Computed values

Within DD-PBE0 on HSE06 geometries, Nb on Hf's site next to Sn on Hf's site in monoclinic HfO2 [P21/c] (charge -2, spin 1/2, about C1 symmetry, nucleus: O with 1 Nb at 2.04 Å and 2 Hf at 2.07 to 2.13 Å, 2.04 Å from the atom with the most spin) is found to have an isotropic part of the ¹⁷O hyperfine tensor of 3.23 MHz, an A_dip(¹⁷O) (A∥ = A_iso + 2A_dip) of -4.03 MHz, a CQ(¹⁷O) of 1.77 MHz and a local spin population from Voronoi analysis of 0.036 electrons.

Within DD-PBE0 on HSE06 geometries, the Os_Al defect in α-Al2O3 (charge +2, spin 3/2, about C3 symmetry, nucleus: O with 3 Al at 1.92 to 2.11 Å and 1 Os at 1.96 Å, 1.96 Å from the atom with the most spin, mean of 3 alike) is found to have an isotropic part of the ¹⁷O hyperfine tensor of -2.25 MHz, an A_dip(¹⁷O) (A∥ = A_iso + 2A_dip) of 2.86 MHz and a local spin population from Voronoi analysis of 0.087 electrons.

Within PBEsol on HSE06 geometries, the Ni_Zr defect in monoclinic O2Zr [P2_1/c] (charge +2, spin 1, about C1 symmetry, nucleus: O with 3 Zr at 2.03 to 2.21 Å, 2.79 Å from the atom with the most spin) (remark: a lower, rearranged state exists) is found to have an isotropic part of the ¹⁷O hyperfine tensor of -2.95 MHz, an A_dip(¹⁷O) (A∥ = A_iso + 2A_dip) of -6.33 MHz and a local spin population from Voronoi analysis of 0.083 electrons.